First-principles data

H at an interstitial site in amorphous In-Sn-Zn oxide (In:Sn:Zn = 4:1:1 at. ratio), model 6 (150 atoms/cell) by r²SCAN + transition-state theory (remark: a learned potential made the glass; not checked against measurements) => proton/deuteron diffusivity ratio (100 °C) 2.4, proton/deuteron diffusivity ratio (200 °C) 2.0, proton/deuteron diffusivity ratio (300 °C) 1.7, proton/deuteron diffusivity ratio (400 °C) 1.6
H_i defect in amorphous Ga-Zn oxide, cation ratio Ga:Zn = 5:1, model 2 (174 atoms/cell) by r²SCAN + transition-state theory (remark: a learned potential made the glass; not checked against measurements) => proton/deuteron diffusivity ratio (100 °C) 2.5, proton/deuteron diffusivity ratio (200 °C) 1.8, proton/deuteron diffusivity ratio (300 °C) 1.5, proton/deuteron diffusivity ratio (400 °C) 1.4